| compound | space group | system | functional | remark | result |
|---|---|---|---|---|---|
| a-In-Zn-O (cation ratio In:Zn = 1:5) | - | In atom (bonded to 5 O; 3.38 Å from the defect) at an O vacancy with one H 2.7 Å away (charge -1; as H on metal; the missing O was bonded to 4 Zn; the metals nearest to the vacant site are Zn at 1.6 Å, Zn at 1.7 Å, Zn at 1.7 Å, Zn at 2.8 Å and Zn at 3.1 Å) | HSE06 on r2SCAN geometries | such values missed their lab check, which had only other elements; a learned potential made the glass; metals trap two of the electrons, and in HSE06 such forms are almost never as stable as charge +1 | C_Q(¹¹⁵In) 388 MHz |
| α-cristobalite SiO₂(101) slab with 4.9 single Si–OH groups per square nanometer of surface | - | reaction O-GaCl2* + H2O → O-GaCl(OH)* + HCl (co-reactant's ligand exchange; following O-H* + GaCl3 → O-GaCl2* + HCl; the grafted Ga is bonded to one O and one OH of the surface), slab area 1.63 nm² per cell | HSE06-D3(BJ)//r2SCAN+rVV10 | - | calculated thin-slab E_g including surface states prior to reaction 7.23 eV; top of the slab's occupied states referenced to vacuum before the step -9.18 eV; slab LUMO energy relative to vacuum before the reaction step -1.95 eV; calculated band gap E_g of the thin slab with surface states at the transition-state geometry 5.79 eV; calculated E_LUMO − E_HOMO of the thin slab after the step (surface states counted, any volatile product removed) 7.21 eV; top of the slab's occupied states referenced to vacuum after the step once any gaseous product has left -8.88 eV |
| Zn2SnO4 (P4122) with W on 12.5% of the Sn sites (1.5×10²¹ cm⁻³) | - | periodic array of neutral dopants, at the undoped r2SCAN lattice, no spin-orbit coupling | HSE06 on r2SCAN geometries | not checked against measurements; other states lie between the host-like edges | calculated doped-supercell band gap (filled to empty bands, sampled k-points) 0.271 eV |
| amorphous indium gallium zinc oxide with an atomic ratio of In:Ga:Zn = 4:1:1 | - | O atom (bonded to 3 In and 1 Ga; 3.56 Å from the defect) at interstitial H (charge +1; as a hydroxyl; nearest metals In at 2.5 Å, In at 2.5 Å, In at 2.8 Å, In at 3.0 Å and In at 3.3 Å) | r2SCAN | not checked against measurements; a learned potential made the glass; without the cell's charged background, about 0.2 eV higher per unit of positive charge; with the core hole its sign may differ | O 1s BE shift (initial state only) vs. mean O BE of the defect-free film -0.13 eV; O 1s binding energy shift without final-state effects, relative to the same atom in the absence of the defect 0.21 eV |
| silicon vacancy close to the Si(111)/SiO₂ interface | - | site bonded to 1 O + 3 Si, 0.7 Å into Si from interface 2 | r2SCAN | one site in one model; not converged with the cell's size; the same calculation in HSE06 missed its lab check | (0/-1) charge transition level above the Si VBM 0.66 eV |
| monoclinic As₂Se₃ | - | Se-site C, 4e Wyckoff site, 2 As neighbours, mean distance 2.41 Å | HSE06 | - | nearest-neighbour distance d_NN of C (neighbour: Se), charge +2 1.96 Å; C displacement from the ideal lattice site, charge state +2 1.90 Å |
| As on Si's site with added H near the interface of SiO2 on Si0.75Ge0.25(001) strained to Si | - | z = 3.5 Å into Si₀.₇₅Ge₀.₂₅, with z = 0 at interface 1 | HISS | one site in one model; not checked against measurements | H binding energy at fixed charge state q = +1 (free-atom reference, positive = bound) 0.70 eV; binding energy (BE) relative to gas-phase atomic H (E_F − E_VBM = 0 in Si₀.₇₅Ge₀.₂₅, positive means bound) 0.70 eV |
| Pd_5 cluster on a 1T-PtSe₂ monolayer | - | unreacted on the surface | PBEsol | the same calculation in r2SCAN+rVV10 missed its lab check; rests on an intact structure that is metastable against reacting with the surface | E(heaped or upright) − E(flat-lying) 0.13 eV |
| Ni | Fm3̄m, #225 | Br at an interstitial site, ferromagnetic state, another low-lying configuration, 7-fold Ni-coordinated Br, offset by 1.52 Å from the nearest ideal Ni position | PBEsol on rescaled RPBE geometries | not checked against measurements; the small cell strains the interstitial, raising its energy | relative site energy vs. the RPBE ground-state site (Br next to 6 Ni, Ni host atoms moved off lattice sites), ZPE not included 0.05 eV |
| inward diffusion of S at the Al-terminated Al3Ti(110) surface | - | 1.4 S atoms/nm², from its most stable site on the surface to that 2.15 to 5 Å deep | rev-vdW-DF2 | not checked against measurements; the saddle leads to a state with a displaced host atom | energy barrier for the entire pathway, neglecting zero-point vibrational energy 4.64 eV; zero-point energy correction to the barrier -0.01 eV; pre-exponential factor at 300 °C 3.3e+12 s⁻¹ |
| Ga₂O₃ in the amorphous state | - | O atom (bonded to 2 Ga; 3.79 Å from the defect) at interstitial H (charge +1; as a hydroxyl; nearest metals Ga at 2.4 Å, Ga at 2.7 Å, Ga at 3.1 Å, Ga at 3.3 Å and Ga at 3.3 Å) | HSE06 on r2SCAN geometries | such values missed their lab check; a learned potential made the glass | C_Q (e²qQ/h) of ¹⁷O -6.37 MHz |
| interstitial O at the coincidence heterointerface joining Al-terminated θ-phase CuAl₂(001) to Ta-terminated WC-structured TaN(0001) | - | A = 1.08 nm² per solute, coincidence lattice of 3:15 surface meshes, azimuthal rotation 15°, TaN strained by 0.1% and -3.7% | r2SCAN | not checked against measurements; an idealized interface, with no sites tried inside the TaN | segregation energy of the most favorable segregation site, with respect to an interstitial site in bulk CuAl₂ (negative for binding) -0.76 eV |
| GaP | - | P-site Si, charge 0, spin 1/2, about Cs symmetry, nucleus: Ga with 3 P at 2.35 to 2.39 Å and 1 Si at 2.37 Å, 2.37 Å from the atom with the most spin, mean of 2 alike | DD-PBE0 on HSE06 geometries | probably depends on the cell's size; sensitive to the k-mesh; the isotropic part lacks core polarization | isotropic hf interaction constant a of ⁶⁹Ga -14.4 MHz; axial hyperfine coupling constant b of ⁶⁹Ga (with A∥ = a + 2b) 5.60 MHz |
| hydroxylated hexagonal La2O3(0001), with 10.0 OH per nm² | - | surface O atom (bonded to H and 2 La, and to C of the adsorbate; 0.3 Å above the adsorbate-free surface's top heavy atom) beside intact adsorbed acetic acid, coverage 0.83 per nm² | PBEsol ΔSCF on r2SCAN+rVV10 geometries | its lab check passed, but had no case like this; one of several forms of this termination; the surface is metastable, as it has a lower form; the substrate's O line converged slowly; at best metastable, as a reacted form is lower; a bond of the surface opens; a little less sure, as it converged slowly | O 1s core-level shift with respect to the substrate line 3.74 eV |
| hydrolysis of the Ge-Ge bond in Ge(GeH₃)(OH)₂-GeH₃ (a cluster model of germanium) in aqueous solution | - | direct reaction in pure water with 6 more waters included explicitly, no intermediate adduct | ωB97M-V/SMD//B3LYP-D4 | this method missed its lab check; in ωB97M-V/SMD it lies below a neighboring minimum, so is no barrier from that side | Gibbs free energy change from the isolated reactants to the second transition state (hydrogen transfer) at 25 °C 116.2 kJ mol⁻¹ |
| gaseous SiF3(NH3) | - | name: amminetrifluorosilicon | binary-encounter-Bethe (BEB) theory on G0W0 levels//ωB97X-D3(BJ) | this method missed its lab check | maximum total electron-impact ionization cross section 9.31 Å² |